First-principles data

crystal & symmetry & case & functional & remark & result \\
\hline
ionizing collision of an electron with a free ZrF$_3$ molecule producing ZrF$_2$ + F⁺ + 2e & - & - & ωB97M-V//ωB97X-D3(BJ) & not checked against measurements; a ground state's spin is unsure & thermochemical threshold energy at 0 K 24.37 eV \\
the gas-phase ion-pair formation e⁻ + CoFCl → CoCl⁺ + F⁻ + e⁻ & - & - & ωB97M-V//ωB97X-D3(BJ) & not checked against measurements & thermochemical threshold energy at 0 K 10.37 eV \\
one Sc atom on a free-standing pristine MoTe$_2$ monolayer with the trigonal prismatic 1H structure & - & at the saddle point for penetration through the sheet & r²SCAN+rVV10 & - & deformation energy of the sheet 3.69 eV \\
CrB-type CaSi & Cmcm & - & DFT-HSE06 & not checked against measurements & ballistic conductance per area (across the (001) plane) 0.278 ×10¹⁵ S/m²; ballistic conductance per area (across the (100) plane) 0.222 ×10¹⁵ S/m²; ballistic conductance per area (across the (010) plane) 0.155 ×10¹⁵ S/m²; ballistic conductance per area (across the (110) plane) 0.221 ×10¹⁵ S/m²; ballistic conductance per area (across the (101) plane) 0.262 ×10¹⁵ S/m²; ballistic conductance per area (across the (011) plane) 0.267 ×10¹⁵ S/m² \\
gas-phase reaction InHBr2 → InBr2 + H & - & - & PBE0-D3(BJ) & - & In-H distance to the leaving ligand in the reactant 1.700 Å; total Wiberg-Mayer bond order to the leaving ligand 0.88; relaxed force constant of the bond that breaks 207 N/m; Bader charge on the leaving ligand in the reactant -0.27 e; electronic dissociation energy to unrelaxed fragments 276 kJ/mol \\
amorphous In-Ga-Zn oxide (In:Ga:Zn = 1:3:6) & - & Zn atom (bonded to 4 O at 1.95 to 2.07 Å), defect-free, quenched sample 3 & r²SCAN with semicore states & such values missed their lab check; a learned potential made the glass & quadrupole coupling C_Q of ⁶⁷Zn 28.6 MHz \\
gas-phase reaction Mg(iPr-amd)2 + H2O → Mg(OH)(iPr-amd) + HiPr-amd & - & iPr-amd: N,N'-diisopropylacetamidinato & PBE0-D3(BJ)//ωB97M-V & not checked against measurements; the saddle lies below the separated products; the reactants first form a complex; a lower saddle may have been missed; the barrier from the reactants' complex may be much higher & activation enthalpy at 298 K (one step, from separated reactants) -46.2 kJ/mol \\
M-phase (P21/c) ZrO$_2$ ($\bar{1}$11) film with 5 layers of metal ions and vacuum on both sides & - & surface oxygen replaced by fluorine (2 F per O), 1 O exchanged per side per 44 Å² & r²SCAN+rVV10 & not checked against measurements & mean bond length of O bound to 4 cations (at the surface) 2.19 Å; mean Bader charge of O bound to 4 cations (at the surface) -1.35 e \\
SF6 adsorbed on hydroxylated monoclinic HfO2(-111), with 2.3 terminal OH and 2.3 bridging OH per nm² & - & coverage 0.76 per nm², intact & ωB97M-V//r²SCAN+rVV10 & not checked against measurements & adsorption energy (negative if bound) -0.44 eV \\
a Si dangling bond (backed by two Si and one O) near the interface of HfO2/SiO2 on Si(001) & - & 0.6 Å into the Si from interface 1, the upper (001) face of Si against SiO2, total charge 0, reaction: Si-H + H2O → Si-OH + H2 & DFT-r2SCAN & one path at one site in one model; the products have a lower arrangement; not checked against measurements & reverse barrier 1.44 eV; reaction energy (final less initial state) 1.83 eV \\
isolated neutral Fe–Rb atom pair & - & collision: head-on, energy: CM frame, electronic state: lowest found & scalar-relativistic MP2 & not checked against measurements & distance of closest approach (at 1 eV) 2.075 Å; distance of closest approach (at 3 eV) 1.807 Å; distance of closest approach (at 100 eV) 1.018 Å; distance of closest approach (at 300 eV) 0.801 Å; distance of closest approach (at 1000 eV) 0.578 Å; distance of closest approach (at 3000 eV) 0.3999 Å \\
near-interface O vacancy in SiO$_2$/4H-SiC(1$\bar{1}$00) & - & 1.2 Å deep in the a-SiO$_2$ layer measured from interface 2, bonded to 2 Si & HISS & one site in one model; the same calculation in HSE06 missed its lab check & effective correlation energy U (charge +1) -0.17 eV \\
the gas-phase reaction Hf(CH3O)3Cp + SiH3OH → Hf(OSiH3)(CH3O)2Cp + CH3OH & - & second reactant: a molecular model of a lone silanol, in its smallest model; surface modeled: silica & ωB97X-D3(BJ) & - & Hf-O distance (reacting bond in the first reactant) 1.94 Å; Hf-O Mayer bond order (reacting bond in the first reactant) 1.02; Hirshfeld charge on the Hf in the first reactant 0.73 e; H-O distance (reacting bond in the second reactant) 0.96 Å; H-O Mayer bond order (reacting bond in the second reactant) 0.94 \\
Cu at the coincidence boundary between Mo (001) and TiN (001) & - & A = 0.79 nm² per solute, coincidence lattice of 8:9 surface meshes, azimuthal rotation 45°, TiN strained by -0.7% and -0.7% & RPBE & the same calculation in r2SCAN missed its lab check; an idealized interface, with no sites tried inside the TiN & Rice-Wang change in the work of separation per solute atom (negative if embrittling) (solute on the TiN fracture surface) 2.86 eV \\
OH-terminated α-Al$_2$O$_3$(0001) with 15.3 bridging OH nm⁻² & - & band of the O-H stretch of weakly hydrogen-bonded OH bonded to two Al (one mode per cell) at the reacting site before the step O-HfCl3* + H2O → O-HfCl2(OH)* + HCl (earlier: HfCl4 binds at O-H and loses Cl as HCl), supercell cross-section 1.4 nm² & r²SCAN+rVV10 & such values missed their lab check in r2SCAN+rVV10 & harmonic wavenumber 3738 cm-1; harmonic wavenumber with D in place of H 2721 cm-1 \\
an adlayer of SiCl on Si-terminated tetragonal WSi2(112) & - & 1.24 nm² cell & r²SCAN+rVV10//rev-vdW-DF2 & not checked against measurements & mean formation energy per adsorbate (0.8 per nm², against SiH4(g), HCl(g) and H2(g)) -1.16 eV; mean formation energy per adsorbate (3.2 per nm², against SiH4(g), HCl(g) and H2(g)) -1.35 eV; mean formation energy per adsorbate (8.0 per nm², against SiH4(g), HCl(g) and H2(g)) -1.23 eV \\